{"compound": "cluster of 2 Re atoms on a MoSe₂ monolayer", "system": "without surface reaction", "method": "rev-vdW-DF2", "remark": "the same calculation in r2SCAN+rVV10 missed its lab check; rests on an intact structure that is metastable against reacting with the surface; the flat form isn't level", "ΔE(upright or heaped − flat-lying) [eV]": -0.52}